DFT results

Q: What does r²SCAN give for a neutral Zr vacancy in C15 ZrMo2 (Fd-3m) (Zr-rich)?
A: The formation energy before relaxation is 5.77 eV.

Task: estimate the r²SCAN result for neutral V_Cr in spinel ZnCr2Se4 (Cr-rich).
Answer: formation energy before relaxation 4.58 eV

Task: estimate the r²SCAN result for a neutral Si vacancy in kyanite (Al2SiO5) (P-1) (site 2i at 0.21 0.7 0.07, Si-rich).
Answer: formation energy before relaxation 15.59 eV and total magnetic moment change ΔM 2 Bohr magnetons

Task: estimate the r²SCAN result for neutral V_Nd in NaNd(SO4)2 (P-1) (Nd-rich).
Answer: formation energy before relaxation 16.72 eV

Q: What does r²SCAN give for a neutral Al vacancy in Fe3Al2Ge (P63/mmc) (Al-rich)?
A: The formation energy before relaxation is 2.94 eV.

Q: What does r²SCAN give for neutral V_Mo in monoclinic Y2MoO6 (Mo-rich)?
A: The formation energy before relaxation is 17.62 eV.

Q: What does r²SCAN give for neutral V_Nb in Nb3Au2 (I4/mmm) (Wyckoff 4e, x = 0, y = 0, z = 0.4, niobium-rich growth conditions)?
A: The formation energy before relaxation is 2.93 eV.

Task: estimate the r²SCAN result for neutral V_In in CuInO(PO4) (Pnma) (In-rich).
Answer: formation energy before relaxation 9.51 eV

Q: What does r2SCAN+rVV10 give for a neutral O vacancy in ZrMo2O8 (P-3m1) (site 2d at 1/3 2/3 0.62, O-rich)?
A: The formation energy before relaxation is 5.14 eV and the total magnetic moment change ΔM is 0.0 Bohr magnetons.

Q: What does r²SCAN give for neutral V_Ti in gamma-CuTi-type TiAg (Ti-rich)?
A: The formation energy before relaxation is 3.02 eV.

Q: What does r²SCAN give for neutral V_Ta in Bi4Ta2O11 (P-1) (Ta-rich chemical potentials, position 2i, (x, y, z) = (0.41, 0.2, 0.69))?
A: The formation energy before relaxation is 20.18 eV.

Task: estimate the r²SCAN result for a neutral Al vacancy in MgAlON (Pca21) (Al-rich).
Answer: formation energy before relaxation 10.71 eV

Task: estimate the r²SCAN result for a neutral Si vacancy in clinoenstatite (MgSiO3) (P21/c) (site 4e at 0.46 0.16 0.25, Si-rich).
Answer: formation energy before relaxation 16.15 eV and total magnetic moment change ΔM 2 Bohr magnetons

Q: What does r²SCAN give for neutral V_W in Pr3WO6(BO3) (P6_3) (W-rich)?
A: The formation energy before relaxation is 18.83 eV.

Q: What does r²SCAN give for neutral V_La in LaNi5Sn (P6_3/mmc) (La-rich chemical potential, lattice site 2c, frac. coords. [1/3, 2/3, 0.25])?
A: The formation energy before relaxation is 4.88 eV.

Q: What does r²SCAN give for neutral V_Ir in A15 Cr3Ir (Ir-rich)?
A: The formation energy before relaxation is 3.41 eV.

Task: estimate the r²SCAN result for neutral V_Sn in YAgSn (P6_3mc) (Sn-rich).
Answer: formation energy before relaxation 3.37 eV

Q: What does r²SCAN give for neutral V_Ru in Lu2Ru2O7 (Fd-3m) (Ru-rich)?
A: The formation energy before relaxation is 6.75 eV.

Task: estimate the r²SCAN result for a neutral Ge vacancy in Nd2GeO5 (P21/c) (Ge-rich).
Answer: formation energy before relaxation 11.50 eV and net magnetic moment change without the 4f contribution 2 Bohr magnetons

Task: estimate the r²SCAN result for neutral V_Ti in Ti5Al2C3 (R-3m) (Ti-rich chemical potential, lattice site 6c, frac. coords. [0, 0, 0.28]).
Answer: formation energy before relaxation 5.96 eV

Task: estimate the r²SCAN result for a neutral Mg vacancy in CuMg2InS4 (I-42m) (Mg-rich).
Answer: formation energy before relaxation 5.01 eV

Task: estimate the r²SCAN result for neutral V_Si in X2-Y2SiO5 (Si-rich).
Answer: formation energy before relaxation 15.93 eV

Q: What does r²SCAN give for neutral V_Ta in Ta4Co2C (Fd-3m) (Ta-rich chemical potential, lattice site 16c, frac. coords. [0, 0, 0])?
A: The formation energy before relaxation is 3.94 eV.

Task: estimate the r²SCAN result for neutral V_C in Pb2O(CO3) (P2_12_12_1) (C-rich).
Answer: formation energy before relaxation 9.67 eV